In₂Sn [C2/m, no. 12] was studied in PET-OMAD-S (machine-learned potential) (remark: doubtful: it relaxed to a cell whose proportions differ from the given one's by over 8%), where its volume per atom equals 26 Å^3/atom. In₃Al₂AsSb₄ [R3m, no. 160] ((0001) biaxial strain, ε = -0.5%) was studied in r2SCAN (remark: without LO-TO splitting), where its maximum zone-center phonon frequency (no LO-TO splitting) equals 352 cm^-1. WAs₂ [C2/m, no. 12] (+1% uniaxial strain parallel to [010]) was studied in HSE06 (remark: without LO-TO splitting), where its maximum zone-center phonon frequency (no LO-TO splitting) equals 317 cm^-1. Within HISS, Sn₂C [I-4m2, no. 119] is found to have a volume per atom of 21 Å^3/atom. When CaTiO3 (α) is measured, the formation enthalpy is -1658.5 kJ/mol, or -3.4379 eV/atom (298 K). CaTiO₃ [R3c, no. 161] was studied in MACE-MPA-0 (machine-learned potential), where its ΔEf equals -3.3 eV per atom. ZrPd₃Si₂ [P6/mmm, no. 191] was studied in r2SCAN, where its bulk elastic modulus equals 171 GPa. Within AM05, LaAg₃In₂ [Cmmm, no. 65] is found to have a ΔEf of -0.3 eV per atom. BaCoNiAs₂ [I-4m2, no. 119] was studied in LDA, where its total magnetic moment per atom equals 0.1 Bohr magnetons per atom. Sc₃Al₄Ge₂ [P-62m, no. 189] was studied in LDA, where its ΔEf equals -0.6 eV per atom. Within PBEsol, Ga₂GeS [I-42d, no. 122] is found to have an electron effective mass m* of 0.06 m_0. AgBSe₂ [I-42d, no. 122] was studied in PBEsol (remark: without LO-TO splitting), where its maximum zone-center phonon frequency (no LO-TO splitting) equals 579 cm^-1. Mg₂PdAg [Fm-3m, no. 225] was studied in PBEsol, where its ΔEf equals -0.5 eV per atom. HfAg₂In [P2/m, no. 10] was studied in LDA, where its calculated bandgap energy equals 0.0 eV. Within r²SCAN+SOC, Cd₂SnSiP₄ [I-42m, no. 121] is found to have a volume per atom of 23 Å^3/atom. Within PBEsol, ScTiW [Imma, no. 74] is found to have a speed of sound (longitudinal, polycrystalline) of 4.564 km s⁻¹, an aggregate shear-wave velocity VS of 1.977 km s⁻¹ and an elastic Debye temperature θD of 252.1 K. Hf₃ZrZn₂In₂ [I4mm, no. 107] was studied in PBEsol, where its calculated bandgap energy equals 0.0 eV.